Relaxed structures from a DFT study of these cases:
- an O vacancy with added S near the interface of amorphous HfO2 on amorphous SiO2
- an O vacancy near the interface of amorphous HfO2 on amorphous SiO2

They can include metastable forms and reference structures, such as a clean host or a free molecule. Learned potentials proposed many of the starting structures, and made any amorphous part.

A periodic cell (Hf40O149SSi35), relaxed in HSE06:
225
Lattice="11 0 0 0 11 0 0 0 24.3671" pbc="T T T"
O 7.034 3.689 0.077
Si 7.992 2.377 0.195
Hf 8.055 7.353 0.169
Hf 3.345 10.777 0.211
O 1.226 3.281 0.553
O 0.836 8.774 0.584
O 7.023 1.268 0.936
Hf 4.349 7.617 0.885
O 9.308 2.808 1.079
Hf 10.609 4.613 1.157
O 6.261 8.015 1.216
O 1.685 0.289 1.271
O 9.038 8.717 1.413
Hf 10.855 10.443 1.409
O 8.739 5.834 1.513
Hf 7.278 10.081 1.478
O 4.024 0.907 1.853
O 3.488 9.305 1.851
O 9.014 0.149 1.971
Hf 2.279 2.127 2.046
O 0.669 5.867 2.284
O 4.174 3.392 2.508
O 3.458 6.718 2.453
Hf 5.671 1.963 2.685
O 0.154 1.349 2.899
O 5.855 10.798 2.924
O 7.389 3.021 2.979
O 0.21 9.132 3
Hf 9.241 1.878 3.101
O 9.834 4.117 3.224
Hf 7.924 4.973 3.237
Hf 1.635 7.629 3.21
O 7.548 9.13 3.3
O 1.499 3.443 3.378
Hf 9.347 8.284 3.418
Hf 3.747 10.469 3.479
O 6.008 5.513 3.629
Hf 4.044 5.111 3.657
O 2.56 1.021 3.889
Hf 0.407 4.982 4.317
O 8.187 0.586 4.357
O 8.37 6.671 4.352
O 10.936 7.097 4.396
O 2.776 8.764 4.433
O 5.356 1.686 4.61
O 2.215 5.976 4.569
Hf 6.685 10.093 4.84
Hf 1.125 1.958 4.961
O 10.006 2.313 5.156
O 4.695 10.174 5.201
O 3.913 3.889 5.293
O 9.291 9.084 5.312
O 7.673 4.431 5.441
O 6.156 8.17 5.448
O 4.497 6.291 5.544
O 0.292 0.157 5.68
Hf 6.568 6.222 5.724
O 1.305 3.863 5.788
O 10.207 5.29 6.015
Hf 9.211 0.334 6.069
Hf 4.138 8.371 6.102
Hf 9.848 7.289 6.223
Hf 4.46 2.197 6.316
Hf 2.787 5.146 6.546
O 2.438 1.63 6.582
Hf 9.117 3.612 6.573
O 7.309 10.656 6.682
O 8.07 6.803 7.069
O 0.509 8.037 7.082
O 8.402 1.83 7.157
Hf 0.826 10.081 7.235
O 2.772 9.692 7.345
O 3.222 6.998 7.446
O 4.891 0.56 7.52
O 5.933 2.873 7.561
O 9.807 10.29 7.746
O 3.447 3.673 7.893
O 5.088 8.762 7.867
O 0.027 3.077 7.964
O 1.307 5.499 8
O 5.875 5.778 8.03
Hf 6.77 0.973 8.207
Hf 1.846 2.254 8.456
O 8.839 4.288 8.464
O 0.855 0.504 8.66
Hf 1.711 7.409 8.726
Hf 4.033 10.325 8.923
Hf 7.837 6.059 8.97
O 9.88 6.555 9.123
Hf 5.127 3.993 9.203
Hf 10.853 4.642 9.198
Hf 4.918 7.357 9.282
O 3.317 1.261 9.476
O 0.479 8.97 9.523
O 8.431 1.112 9.637
O 3.211 8.466 9.645
O 6.106 10.443 9.582
Hf 10.076 10.834 9.712
O 6.924 7.631 9.752
O 3.845 5.76 9.906
O 5.965 2.183 10.016
O 6.869 4.591 10.112
O 1.423 3.549 10.238
O 1.123 6.305 10.462
Hf 7.972 2.899 10.563
O 9.071 9.256 10.609
O 9.886 3.555 10.776
Hf 10.487 7.74 10.804
O 4.005 3.619 10.981
Hf 7.052 9.344 10.976
O 10.874 0.827 11.158
O 3.886 10.565 11.224
O 5.139 8.322 11.277
Hf 4.201 1.65 11.355
Hf 2.616 5.058 11.403
Hf 0.319 2.571 11.845
S 8.896 6.073 11.823
Si 4.175 9.291 12.17
O 7.356 10.865 12.162
O 2.386 1.879 12.332
O 7.845 2.418 12.419
O 0.273 7.985 12.552
O 5.434 1.54 12.868
O 0.957 4.337 12.927
Si 6.996 1.17 13.029
O 3.467 5.861 13.003
O 7.248 8.211 13.043
O 2.923 8.688 12.995
O 5.187 9.755 13.385
Si 8.336 7.077 13.533
O 0.319 1.911 13.744
Si 1.84 1.424 13.829
O 1.957 10.852 13.977
Si 0.041 7.649 14.103
Si 6.107 8.691 14.163
O 9.566 4.181 14.302
Si 0.177 4.572 14.375
Si 4.295 6.033 14.371
O 5.29 7.333 14.389
O 9.457 7.899 14.358
Si 2.317 9.355 14.36
O 7.674 6.001 14.531
O 7.417 0.914 14.568
O 5.076 4.629 14.626
O 0.362 6.159 14.578
O 2.779 2.154 14.895
O 1.003 8.63 14.93
Si 8.395 4.751 15.285
O 6.976 9.405 15.325
O 3.394 9.347 15.563
O 3.443 6.284 15.744
O 7.194 3.794 15.831
O 0.684 3.909 15.761
Si 7.614 10.87 15.76
Si 5.575 3.919 16.003
O 4.894 2.475 16.3
O 9.153 10.924 16.29
Si 3.346 2.021 16.397
O 9.223 5.3 16.549
O 0.237 1.489 16.832
O 3.048 0.539 16.938
O 6.773 0.315 17.055
Si 0.835 2.999 17.082
Si 3.331 9.97 17.052
O 5.033 4.837 17.241
Si 4.174 6.219 17.197
O 2.434 2.956 17.355
O 5.289 7.369 17.428
Si 9.961 0.706 17.468
O 4.731 9.862 17.766
O 2.337 9.098 17.975
Si 8.937 5.725 18.066
O 7.611 6.58 18.134
O 9.105 1.863 18.248
Si 6.142 10.4 18.205
O 3.07 6.51 18.34
O 0.104 3.528 18.438
O 7 9.063 18.524
O 10.177 6.601 18.574
Si 6.435 7.545 18.554
O 10.371 10.648 18.628
O 8.687 4.395 18.937
Si 2.594 7.904 19.049
Si 9.667 3.133 19.098
O 5.972 0.29 19.517
O 1.226 7.628 19.793
Si 10.684 7.271 19.938
O 5.921 7.136 20.037
Si 9.9 10.248 20.13
O 3.663 8.389 20.179
O 9.893 8.644 20.266
O 8.416 10.789 20.438
Si 7.016 0.532 20.701
O 9.692 2.837 20.704
O 7.205 2.115 20.827
O 10.489 6.197 21.137
Si 4.743 7.563 21.064
O 10.904 10.931 21.201
Si 8.373 2.855 21.654
O 3.964 6.282 21.667
O 7.843 4.329 22.029
O 6.338 10.971 22.041
O 5.428 8.493 22.223
O 1.024 1.889 22.589
Si 0.447 0.36 22.651
O 5.224 4.238 22.651
Si 10.676 6.598 22.695
O 1.039 7.528 22.659
O 2.619 4.13 22.763
Si 3.902 5.159 22.848
Si 6.156 9.717 23.003
O 1.745 10.305 22.952
O 8.545 2.044 23.061
Si 6.706 4.634 23.152
O 9.436 7.464 23.175
Si 1.998 2.825 23.502
O 6.794 6.16 23.573
Si 1.603 8.711 23.562
O 10.787 5.346 23.718
O 3.202 8.641 23.84
O 7.52 9.33 23.781
O 10.485 0.072 23.882
O 3.126 1.824 24.102
O 3.949 5.945 24.248
O 5.289 10.248 24.282

A periodic cell (Hf40O149SSi35, charge -1, net moment 1 μB), relaxed in HSE06:
225
Lattice="11 0 0 0 11 0 0 0 24.3671" pbc="T T T"
O 7.034 3.686 0.061
Si 7.99 2.374 0.192
Hf 8.049 7.345 0.188
Hf 3.347 10.783 0.21
O 1.228 3.278 0.549
O 0.839 8.781 0.6
O 7.016 1.268 0.922
Hf 4.335 7.616 0.89
O 9.305 2.802 1.075
O 1.68 0.303 1.25
Hf 10.594 4.61 1.17
O 6.249 8.009 1.206
O 9.028 8.71 1.421
Hf 10.852 10.459 1.431
O 8.726 5.822 1.518
Hf 7.275 10.084 1.485
O 4.02 0.914 1.848
O 3.505 9.32 1.84
O 8.999 0.15 1.966
Hf 2.273 2.129 2.054
O 0.66 5.862 2.282
O 3.441 6.724 2.45
O 4.155 3.397 2.506
Hf 5.66 1.969 2.69
O 0.134 1.315 2.885
O 5.855 10.807 2.925
O 7.381 3.02 2.977
O 0.198 9.139 3.009
Hf 9.231 1.879 3.114
O 9.825 4.111 3.221
Hf 1.616 7.628 3.225
Hf 7.915 4.974 3.276
O 7.53 9.122 3.297
O 1.47 3.428 3.373
Hf 9.335 8.284 3.439
Hf 3.748 10.471 3.484
O 5.994 5.507 3.641
Hf 4.033 5.117 3.668
O 2.543 1.012 3.878
Hf 0.399 4.975 4.326
O 8.184 0.583 4.354
O 8.362 6.674 4.355
O 10.923 7.096 4.395
O 2.778 8.77 4.417
O 5.333 1.699 4.604
O 2.2 5.982 4.568
Hf 6.684 10.08 4.853
Hf 1.125 1.945 4.982
O 10.009 2.319 5.152
O 4.697 10.174 5.2
O 3.91 3.907 5.293
O 9.271 9.084 5.319
O 7.679 4.437 5.454
O 4.468 6.311 5.549
O 6.144 8.162 5.461
O 0.295 0.16 5.718
O 1.309 3.864 5.779
Hf 6.547 6.215 5.769
O 10.196 5.293 6.005
Hf 9.218 0.333 6.072
Hf 4.119 8.381 6.121
Hf 4.463 2.221 6.327
Hf 9.851 7.284 6.253
O 2.455 1.652 6.571
Hf 9.138 3.613 6.609
Hf 2.781 5.174 6.565
O 7.297 10.667 6.679
O 0.527 8.039 7.042
O 8.403 1.836 7.148
O 8.055 6.823 7.07
O 2.776 9.728 7.325
Hf 0.81 10.073 7.308
O 4.892 0.58 7.513
O 3.245 7.001 7.507
O 5.944 2.886 7.566
O 9.765 10.309 7.743
O 0.021 3.124 7.94
O 3.458 3.695 7.887
O 5.082 8.786 7.865
O 1.286 5.519 7.96
O 5.886 5.784 7.995
Hf 6.774 0.986 8.21
Hf 1.839 2.281 8.45
O 8.835 4.298 8.493
O 0.815 0.589 8.649
Hf 1.654 7.443 8.776
Hf 4.028 10.337 8.911
Hf 7.847 6.086 8.978
O 9.906 6.6 9.004
Hf 5.131 3.999 9.215
Hf 10.873 4.676 9.21
Hf 4.881 7.354 9.262
O 0.476 9.124 9.406
O 3.312 1.262 9.466
O 8.421 1.14 9.634
O 6.091 10.466 9.575
O 6.887 7.634 9.733
O 3.185 8.481 9.653
Hf 10.07 10.81 9.726
O 3.892 5.732 9.931
O 5.963 2.189 10.021
O 6.861 4.605 10.104
O 1.44 3.501 10.223
O 1.137 6.163 10.439
O 9.012 9.252 10.55
Hf 7.991 2.923 10.55
Hf 10.528 7.76 10.734
O 9.919 3.512 10.761
Hf 7.042 9.348 10.95
O 4.007 3.597 10.988
O 10.852 0.769 11.214
O 3.889 10.564 11.227
Hf 4.226 1.637 11.34
O 5.121 8.311 11.265
Hf 2.616 5.031 11.406
S 8.937 6.033 11.732
Hf 0.34 2.525 11.822
Si 4.18 9.287 12.164
O 7.362 10.86 12.157
O 2.403 1.844 12.331
O 7.848 2.424 12.408
O 0.381 7.936 12.484
O 5.444 1.533 12.874
O 0.982 4.3 12.916
Si 7.01 1.17 13.013
O 3.465 5.866 13.006
O 7.251 8.186 12.985
O 2.936 8.695 13.004
Si 8.356 7.045 13.421
O 5.204 9.739 13.378
Si 1.856 1.418 13.829
O 0.339 1.914 13.751
Si 0.074 7.615 14.017
O 1.958 10.849 14.021
Si 6.14 8.67 14.126
O 9.484 7.873 14.231
O 9.584 4.154 14.3
Si 0.195 4.544 14.354
Si 4.304 6.035 14.36
O 7.701 5.984 14.449
O 5.317 7.32 14.388
Si 2.312 9.342 14.362
O 0.371 6.134 14.544
O 7.445 0.913 14.555
O 5.08 4.627 14.623
O 2.8 2.155 14.891
O 0.994 8.601 14.896
Si 8.409 4.762 15.249
O 7.022 9.383 15.284
O 3.379 9.323 15.577
O 3.459 6.289 15.741
Si 7.634 10.853 15.73
O 7.208 3.814 15.822
O 0.697 3.905 15.759
Si 5.589 3.924 15.995
O 4.914 2.479 16.303
O 9.165 10.908 16.287
Si 3.367 2.02 16.39
O 9.216 5.346 16.515
O 0.253 1.477 16.826
O 3.077 0.538 16.936
O 6.771 0.285 17.018
Si 0.85 2.989 17.072
Si 3.334 9.965 17.054
O 5.045 4.838 17.238
Si 4.192 6.225 17.188
O 2.448 2.947 17.352
O 5.318 7.363 17.42
Si 9.976 0.693 17.458
O 4.733 9.842 17.772
Si 8.951 5.726 18.046
O 2.333 9.112 17.993
O 9.116 1.848 18.238
O 7.634 6.586 18.167
Si 6.149 10.392 18.186
O 3.091 6.524 18.334
O 0.116 3.512 18.431
O 7.009 9.063 18.526
O 10.2 6.579 18.574
Si 6.447 7.544 18.561
O 10.391 10.642 18.624
O 8.696 4.38 18.892
Si 9.674 3.123 19.082
Si 2.601 7.908 19.053
O 5.989 0.301 19.486
O 1.239 7.608 19.798
Si 10.694 7.258 19.939
O 5.916 7.136 20.036
Si 9.912 10.242 20.123
O 3.665 8.395 20.186
O 9.905 8.637 20.252
O 8.425 10.782 20.418
Si 7.025 0.523 20.682
O 9.69 2.842 20.69
O 7.211 2.107 20.818
O 10.488 6.195 21.144
Si 4.742 7.561 21.069
O 10.902 10.927 21.204
Si 8.373 2.854 21.647
O 3.958 6.279 21.661
O 7.836 4.326 22.01
O 6.345 10.949 22.012
O 5.429 8.486 22.226
O 1.015 1.886 22.59
O 5.222 4.239 22.641
Si 0.44 0.355 22.66
Si 10.664 6.598 22.706
O 1.024 7.533 22.671
O 2.615 4.127 22.754
Si 3.897 5.155 22.845
Si 6.16 9.713 23.001
O 1.738 10.302 22.952
O 8.549 2.046 23.053
Si 6.705 4.634 23.142
O 9.42 7.462 23.177
Si 1.996 2.82 23.5
O 6.796 6.159 23.561
Si 1.596 8.714 23.574
O 10.774 5.344 23.723
O 3.196 8.637 23.837
O 7.52 9.329 23.783
O 10.476 0.065 23.887
O 3.136 1.821 24.074
O 3.944 5.942 24.242
O 5.287 10.262 24.262

A periodic cell (Hf40O149SSi35, charge +4), relaxed in HSE06:
225
Lattice="11 0 0 0 11 0 0 0 24.3671" pbc="T T T"
Si 7.993 2.321 0.21
O 7.104 3.752 0.259
O 0.791 8.638 0.321
Hf 3.281 10.653 0.258
O 1.28 3.19 0.5
O 7.005 1.217 0.92
Hf 4.422 7.546 0.861
O 9.329 2.791 1.027
Hf 10.766 4.633 0.963
O 8.947 5.752 0.967
Hf 10.806 10.212 1.141
O 6.347 7.976 1.191
O 1.597 0.189 1.342
O 9.091 8.676 1.272
Hf 7.302 9.998 1.421
O 9.131 0.154 1.899
O 3.981 0.751 1.9
O 3.391 9.146 1.924
Hf 2.3 2.078 2.011
O 0.672 5.906 2.199
O 4.2 3.207 2.372
Hf 7.878 4.807 2.387
O 3.505 6.605 2.422
Hf 5.714 1.84 2.571
O 0.265 9.022 2.824
O 5.913 10.702 2.884
O 0.335 1.695 3.015
O 7.465 2.895 2.953
O 9.796 4.167 3.02
Hf 9.329 1.868 3.051
O 5.961 5.205 3.232
Hf 1.788 7.644 3.153
O 7.713 9.144 3.234
O 1.837 3.65 3.328
Hf 9.443 8.163 3.305
Hf 3.837 4.878 3.525
Hf 3.772 10.387 3.522
O 8.258 6.409 3.634
O 2.767 1.087 4.12
Hf 0.304 5.043 4.169
O 8.361 0.556 4.367
O 0.022 7.108 4.359
O 5.551 1.61 4.532
O 2.184 5.956 4.522
O 2.786 8.774 4.49
Hf 6.851 10.075 4.776
Hf 1.134 2.082 4.901
Hf 6.583 6.195 4.913
O 9.918 2.46 5.199
O 9.365 8.912 5.221
O 4.838 10.107 5.175
O 3.786 3.788 5.32
O 4.579 6.222 5.312
O 6.33 8.135 5.304
O 0.292 0.277 5.502
O 1.138 3.929 5.767
O 10.045 5.389 5.818
Hf 4.354 1.959 6.012
O 7.34 4.758 6.031
Hf 9.287 0.581 6.139
Hf 4.339 8.264 6.115
Hf 10.204 7.444 6.264
Hf 2.664 5.162 6.443
Hf 8.963 3.838 6.543
O 2.298 1.558 6.696
O 7.455 10.725 6.663
Hf 1.225 10.393 7.018
O 3.085 6.985 7.215
O 0.681 8.407 7.23
O 8.537 7.232 7.283
O 3.05 9.669 7.253
O 4.823 0.496 7.413
O 8.439 1.99 7.361
O 5.667 2.766 7.37
O 5.354 8.23 7.829
O 10.26 10.641 7.764
O 0.985 5.776 7.92
O 3.252 3.872 8.017
Hf 6.69 0.977 8.091
O 0.141 3.057 8.26
O 8.956 4.522 8.444
Hf 1.933 2.36 8.574
Hf 7.917 6.287 8.801
Hf 1.907 7.486 8.777
O 1.589 0.289 8.886
O 5.996 5.522 8.985
Hf 3.856 10.59 8.971
Hf 5.076 3.744 9.064
Hf 10.875 4.774 9.325
O 5.883 10.592 9.475
O 8.325 0.345 9.619
O 3.758 1.718 9.578
Hf 5.078 7.475 9.578
O 3.383 8.687 9.606
O 6.649 2.539 9.709
Hf 10.419 10.609 9.712
O 3.52 6.164 9.862
O 7.138 7.767 9.919
O 0.651 8.902 9.85
O 9.575 6.416 9.961
Hf 8.523 2.283 10.43
O 1.487 3.67 10.435
O 1.075 6.314 10.498
O 10.504 1.296 10.732
Hf 7.265 9.693 10.662
O 9.314 9.261 10.798
O 9.837 3.766 10.88
O 4.178 3.813 11.018
Hf 10.608 7.708 11.038
O 5.308 8.637 11.333
O 3.817 10.8 11.321
Hf 2.707 5.22 11.353
Hf 4.031 1.841 11.623
Hf 0.266 2.777 11.937
O 7.518 5.114 12.241
Si 4.257 9.51 12.216
O 8.121 2.158 12.294
O 7.279 10.755 12.26
O 2.209 1.923 12.472
O 5.574 1.732 12.76
S 8.812 5.552 12.755
O 10.967 7.509 12.919
O 2.977 8.798 12.938
Si 7.063 1.154 13.029
O 3.363 5.992 13.031
O 0.66 4.392 13.154
O 7.345 8.166 13.28
O 5.178 9.94 13.495
O 0.024 1.801 13.647
O 1.477 10.67 13.694
Si 1.504 1.246 13.863
Si 8.267 7.224 14.185
Si 6.09 8.809 14.187
O 9.237 4.543 14.282
Si 2.264 9.401 14.287
Si 4.217 6.176 14.395
O 5.179 7.492 14.368
Si 0.021 7.524 14.525
O 7.373 0.993 14.593
Si 0.012 4.583 14.617
O 4.979 4.748 14.598
O 9.496 7.928 14.93
O 2.457 1.743 15.016
O 1.172 8.483 15.013
O 0.294 6.063 15.121
O 7.473 6.234 15.175
O 6.97 9.486 15.369
O 3.275 9.797 15.454
Si 8.106 4.809 15.6
O 0.238 3.573 15.8
O 3.369 6.392 15.766
Si 7.623 10.946 15.789
O 6.967 3.738 15.863
Si 5.34 3.922 15.954
O 4.677 2.462 16.07
O 9.187 10.991 16.213
Si 3.191 1.966 16.443
O 9.155 4.953 16.766
O 0.286 1.317 17.048
Si 3.37 10.069 17.05
O 6.886 0.361 17.151
Si 0.714 2.879 17.199
O 2.315 3.066 17.237
O 4.804 4.758 17.229
Si 4.054 6.202 17.238
O 3.103 0.63 17.309
Si 9.898 0.625 17.535
O 5.231 7.274 17.494
O 4.867 9.813 17.469
O 2.455 9.081 17.906
Si 8.891 5.609 18.232
O 7.532 6.409 18.151
Si 6.184 10.33 18.165
O 9.088 1.831 18.298
O 2.948 6.478 18.372
O 10.111 6.598 18.505
O 7.02 8.97 18.468
O 0.077 3.463 18.562
Si 6.42 7.467 18.567
O 10.127 10.469 18.624
Si 2.565 7.922 19.034
Si 9.65 3.044 19.228
O 8.704 4.349 19.204
O 5.907 0.128 19.521
O 1.115 7.839 19.655
Si 10.647 7.279 19.858
O 5.943 7.121 20.072
O 3.628 8.314 20.204
Si 9.771 10.139 20.169
O 9.738 8.535 20.323
O 8.326 10.722 20.588
Si 6.904 0.474 20.723
O 7.126 2.065 20.804
O 9.669 2.657 20.808
O 10.619 6.102 20.974
Si 4.735 7.504 21.072
O 10.922 10.827 21.089
Si 8.302 2.743 21.673
O 4.029 6.179 21.671
O 7.884 4.234 22.127
O 6.152 10.994 22.065
O 5.393 8.445 22.245
O 1.227 7.455 22.417
Si 0.514 0.292 22.502
O 1.121 1.809 22.486
Si 10.878 6.511 22.51
O 2.715 4.014 22.753
O 5.29 4.135 22.751
Si 3.962 5.071 22.857
O 1.815 10.245 22.858
O 9.628 7.383 23.003
Si 6.075 9.707 22.994
O 8.396 1.922 23.079
Si 6.748 4.611 23.213
Si 1.687 8.627 23.378
Si 2.064 2.714 23.45
O 0.082 5.284 23.531
O 6.804 6.157 23.545
O 10.519 0.038 23.717
O 7.516 9.355 23.673
O 3.238 8.578 23.849
O 3.121 1.693 24.154
Hf 8.172 7.415 24.242
O 3.997 5.882 24.25
O 5.266 10.148 24.355

A periodic cell (Hf40O149SSi35, charge -2), relaxed in HSE06:
225
Lattice="11 0 0 0 11 0 0 0 24.3671" pbc="T T T"
O 7.043 3.683 0.052
Si 7.999 2.369 0.191
Hf 8.054 7.335 0.208
Hf 3.356 10.789 0.203
O 1.246 3.265 0.545
O 0.843 8.782 0.603
O 7.02 1.262 0.905
Hf 4.335 7.619 0.893
O 9.313 2.795 1.071
O 1.683 0.309 1.222
Hf 10.593 4.604 1.179
O 6.251 8 1.203
O 9.032 8.704 1.429
Hf 10.855 10.465 1.442
O 8.734 5.808 1.516
Hf 7.284 10.087 1.491
O 4.019 0.919 1.84
O 3.525 9.329 1.829
O 8.998 0.15 1.97
Hf 2.265 2.122 2.071
O 0.665 5.853 2.28
O 3.438 6.728 2.445
O 4.148 3.397 2.503
Hf 5.66 1.975 2.694
O 0.138 1.3 2.859
O 5.869 10.822 2.923
O 7.392 3.006 2.974
O 0.202 9.142 3.012
Hf 9.242 1.876 3.134
O 9.831 4.105 3.218
Hf 1.614 7.625 3.236
Hf 7.917 4.967 3.302
O 7.532 9.123 3.297
O 1.465 3.417 3.38
Hf 9.339 8.284 3.458
Hf 3.761 10.47 3.484
O 5.996 5.496 3.626
Hf 4.037 5.121 3.671
O 2.539 0.998 3.873
Hf 0.402 4.971 4.337
O 8.363 6.675 4.348
O 8.21 0.577 4.37
O 10.922 7.092 4.392
O 2.794 8.774 4.396
O 5.332 1.715 4.602
O 2.201 5.985 4.565
Hf 6.704 10.078 4.867
Hf 1.142 1.94 5.008
O 10.033 2.329 5.15
O 4.718 10.177 5.189
O 3.92 3.917 5.288
O 9.27 9.079 5.326
O 7.69 4.441 5.454
O 4.473 6.319 5.537
O 6.158 8.161 5.463
O 0.309 0.166 5.734
O 1.322 3.871 5.783
Hf 6.553 6.215 5.797
O 10.196 5.299 6.002
Hf 9.241 0.321 6.105
Hf 4.127 8.391 6.126
Hf 4.488 2.243 6.346
Hf 9.868 7.286 6.286
O 2.482 1.677 6.567
Hf 9.161 3.612 6.633
Hf 2.796 5.186 6.574
O 7.307 10.667 6.691
O 0.572 8.023 6.997
O 8.053 6.846 7.077
O 8.423 1.836 7.152
O 2.812 9.751 7.267
Hf 0.828 10.06 7.34
O 4.905 0.596 7.501
O 3.282 6.998 7.523
O 5.973 2.895 7.586
O 9.769 10.273 7.748
O 0.015 3.152 7.932
O 3.486 3.711 7.88
O 5.097 8.802 7.854
O 1.297 5.516 7.952
O 5.9 5.79 7.979
Hf 6.796 0.988 8.229
Hf 1.837 2.302 8.449
O 8.847 4.336 8.49
O 0.853 0.618 8.626
Hf 1.652 7.45 8.788
O 9.928 6.652 8.947
Hf 4.02 10.359 8.885
Hf 7.855 6.117 8.994
Hf 5.141 4.005 9.236
Hf 10.874 4.712 9.215
Hf 4.862 7.362 9.246
O 0.54 9.14 9.334
O 3.325 1.286 9.463
O 3.188 8.511 9.633
O 6.05 10.487 9.578
O 8.38 1.141 9.652
O 6.841 7.628 9.746
Hf 10.132 10.665 9.773
O 3.903 5.732 9.939
O 5.944 2.201 10.044
O 6.877 4.605 10.094
O 1.444 3.506 10.22
O 1.13 6.157 10.428
O 8.896 9.182 10.535
Hf 8 2.901 10.553
Hf 10.539 7.835 10.723
O 9.924 3.513 10.751
O 3.997 3.605 11.009
Hf 6.989 9.364 10.958
O 10.845 0.756 11.222
O 3.871 10.575 11.244
Hf 4.232 1.642 11.338
O 5.08 8.299 11.284
Hf 2.602 5.041 11.399
S 8.957 6.049 11.7
Hf 0.338 2.51 11.794
Si 4.154 9.292 12.171
O 7.35 10.853 12.194
O 2.397 1.827 12.334
O 7.848 2.425 12.422
O 0.382 7.946 12.491
O 5.437 1.543 12.889
O 0.981 4.299 12.904
Si 7.003 1.176 13.023
O 3.448 5.879 13.014
O 7.227 8.179 12.982
O 2.908 8.711 13.017
Si 8.341 7.036 13.382
O 5.181 9.736 13.391
O 0.327 1.942 13.748
Si 1.834 1.418 13.825
Si 0.054 7.604 14.008
Si 6.129 8.669 14.124
O 1.89 10.85 14.051
O 9.461 7.856 14.219
O 9.575 4.14 14.301
Si 0.187 4.53 14.334
Si 4.289 6.042 14.362
O 7.687 5.968 14.413
O 5.306 7.323 14.412
Si 2.269 9.345 14.37
O 0.351 6.121 14.536
O 7.434 0.931 14.574
O 5.063 4.631 14.628
O 2.79 2.135 14.895
O 0.967 8.581 14.913
Si 8.398 4.765 15.231
O 7.012 9.388 15.283
O 3.342 9.334 15.584
Si 7.626 10.854 15.729
O 7.199 3.821 15.822
O 0.689 3.905 15.753
O 3.449 6.29 15.751
Si 5.581 3.927 15.992
O 4.908 2.48 16.303
O 9.161 10.9 16.286
Si 3.361 2.019 16.389
O 9.195 5.368 16.499
O 0.251 1.473 16.821
O 6.776 0.282 17.03
O 3.082 0.546 16.967
Si 0.845 2.988 17.06
Si 3.323 9.969 17.059
O 5.038 4.833 17.243
Si 4.191 6.224 17.19
O 2.442 2.952 17.347
O 5.328 7.352 17.421
Si 9.975 0.686 17.45
O 4.734 9.827 17.754
Si 8.954 5.725 18.036
O 2.33 9.121 18.013
O 9.114 1.841 18.231
O 7.647 6.595 18.195
Si 6.141 10.387 18.186
O 3.098 6.532 18.343
O 0.112 3.508 18.422
O 7 9.06 18.539
O 10.212 6.562 18.573
Si 6.445 7.54 18.569
O 10.397 10.64 18.619
O 8.691 4.372 18.87
Si 9.669 3.118 19.071
Si 2.602 7.911 19.063
O 5.972 0.294 19.489
O 1.24 7.6 19.804
Si 10.694 7.249 19.94
O 5.907 7.125 20.039
Si 9.911 10.238 20.116
O 3.665 8.399 20.197
O 9.905 8.632 20.238
O 8.42 10.775 20.394
Si 7.022 0.515 20.676
O 9.684 2.842 20.679
O 7.211 2.098 20.811
O 10.484 6.194 21.148
Si 4.74 7.558 21.078
O 10.889 10.924 21.204
Si 8.371 2.85 21.642
O 3.952 6.275 21.661
O 7.828 4.322 21.996
O 6.356 10.936 22.009
O 5.438 8.479 22.227
O 1.005 1.881 22.589
O 5.223 4.24 22.64
Si 0.434 0.348 22.664
O 2.615 4.12 22.748
Si 10.663 6.591 22.715
O 1.022 7.528 22.676
Si 3.894 5.151 22.848
O 1.731 10.293 22.94
O 8.555 2.046 23.046
Si 6.171 9.704 23.005
Si 6.708 4.634 23.14
O 9.418 7.454 23.184
Si 2.005 2.806 23.494
O 6.803 6.158 23.555
Si 1.596 8.712 23.577
O 10.777 5.332 23.721
O 3.197 8.635 23.83
O 7.529 9.322 23.785
O 10.469 0.055 23.887
O 3.159 1.801 24.018
O 3.943 5.941 24.241
O 5.294 10.257 24.256
